Zr2TiC3 (Immm)
functional: PBEsol
density of states within about 0.2 eV of the Fermi energy: 0.155 states/eV per atom
directionally averaged bare plasma frequency: 3.216 eV
orientationally averaged ρλ figure of merit: 29.23 10⁻¹⁶ Ω m²

K2NaNbO8 (I-42m)
functional: r²SCAN
electron band mass: 3.34 mₑ